Task: estimate the HSE06-D3(BJ)//r2SCAN+rVV10 result for MoO2Cl2 adsorbed on a full inhibitor layer of butanethiol (bound by BuSH + F* → C4H9S* + HF; 4.2 per nm²) on amorphous HfO₂ with 6.7 × 10¹⁴ F atoms/cm² (1.19 nm² periodic slab model) (remark: not checked against measurements; one patch of a glass that a learned potential made; the slab has a lower form).
Answer: ΔE_ads for the molecularly adsorbed state (negative = stable) -1.19 eV

Q: What does rev-vdW-DF2//r2SCAN+rVV10 give for bis(ethylcyclopentadienyl)ruthenium adsorbed on a full inhibitor layer of butanoic acid (bound by nPrCOOH → C4H7O2* + ½ H2; 6.1 per nm²), less one molecule per cell, on clean copper (111) surface (1.48 nm² periodic slab model) (remark: not checked against measurements; the inhibitors move aside, over an unknown barrier)?
A: The ΔE_ads for the molecularly adsorbed state (negative = stable) is -0.47 eV.

Task: estimate the optB88-vdW//r2SCAN+rVV10 result for H2 adsorbed on methylated amorphous SiO2 (a model of SiOCH), with 2.8 Si-CH3 and 1.4 OH per nm², carrying the product of O-H* + Ru(EtCp)(NC4H4) → O-Ru(EtCp)* + pyrrole (1.45 nm² periodic slab model) (remark: not checked against measurements; one patch of a glass that a learned potential made; the reference surface relaxed to a lower form; the slab may have a lower form).
Answer: ΔE_ads for the molecularly adsorbed state (negative = stable) -0.48 eV

Q: What does r2SCAN+rVV10 give for (tert-butyl)(dimethylamino)dimethylsilane adsorbed on clean tungsten (110) surface (1.13 nm² periodic slab model)?
A: The ΔE_ads for the molecularly adsorbed state (negative = stable) is -1.25 eV.

Task: estimate the optB88-vdW//r2SCAN+rVV10 result for tris(methylcyclopentadienyl)yttrium adsorbed on a full inhibitor layer of aniline (bound by aniline → C6H6N* + ½ H2; 4.5 per nm²) on bare TiN(100) (1.78 nm² cell) (remark: not checked against measurements).
Answer: ΔE_ads for the molecularly adsorbed state (negative = stable) -0.76 eV

Q: What does r2SCAN+rVV10 give for tricarbonyl(trimethylenemethane)ruthenium adsorbed on a full inhibitor layer of (dimethylamino)dimethyl(octyl)silane (bound by SiMe2(nOct)(NMe2) → SiC12H28N* + ½ H2; 1.9 per nm²) on bare Ru(0001) (1.57 nm² cell) (remark: not checked against measurements; it binds more strongly between the inhibitors)?
A: The ΔE_ads for the molecularly adsorbed state (negative = stable) is -1.01 eV.

Q: What does rev-vdW-DF2//r2SCAN+rVV10 give for Mo(CO)6 adsorbed on H/Si(110) (1 H on each first-layer Si) (1.25 nm² periodic slab model) (remark: not checked against measurements)?
A: The ΔE_ads for the molecularly adsorbed state (negative = stable) is -0.30 eV.

Q: What does r2SCAN+rVV10 give for (2,4-dimethylpentadienyl)(ethylcyclopentadienyl)ruthenium adsorbed on clean cobalt (0001) surface (0.84 nm² periodic slab model) (remark: a lower, reacted state exists)?
A: The ΔE_ads for the molecularly adsorbed state (negative = stable) is -1.24 eV.